Calculated properties

Task: estimate the DFT (PBE) result for the O_C defect in Na5C3N6 (Im-3m) (substitution level 1/6).
Answer: unit-cell edge length a 7.291 Å, average distance from the dopant site to its 2 nearest neighbors 1.265 Å and relative variation of the volume per atom 0.564 %